Crystal & Space group & System & Theory & Density of states within about 0.4 eV of the Fermi level [states/eV per atom] \\
\hline
ZrHf$_2$C$_3$ & P$\bar{1}$, no. 2 & - & vdW-DF2 & 0.145 \\
Sc3SiC & Pm-3m & Ge substituting for Si, 1 in 7 & GAM & 0.421 \\